[HSE06] NpSr2Rb3O6 in #12: calculated band gap = 3.05 eV
[r2SCAN] Cu3Au4 in I4/mmm: calculated band gap = 0.00 eV
[HSE06] Zr2CeK3Se6 in #12: calculated band gap = 0.00 eV
[HSE06] AmOS in Cmce: calculated band gap = 2.01 eV
[HSE06] TlN2H6F in #15: calculated band gap = 4.15 eV
[HSE06] In5NaBr6 in #12: calculated band gap = 1.52 eV
[HSE06] NbAuS3 in #63: calculated band gap = 0.25 eV
[r2SCAN] PbRb3F6 in #14: calculated band gap = 0.56 eV
[HSE06] C22H30N4O6 in #2: calculated band gap = 2.70 eV
[HSE06] Ba2YZrO6 in Fm-3m: calculated band gap = 0.00 eV
[r2SCAN] Li2ThP2 in P-3m1: calculated band gap = 1.55 eV
[HSE06] Ca6SeS5 in #12: calculated band gap = 3.31 eV
[HSE06] CdDyFrSe3 in #63 (remark: 4f levels left out): calculated band gap = 2.96 eV
[r2SCAN] NbFeLi4Po2O12 in #1: calculated band gap = 0.70 eV
[r2SCAN] Ni5CaP3 in #63: calculated band gap = 0.00 eV
[HSE06] ordered KNaSe0.5S0.5 in #99: calculated band gap = 3.26 eV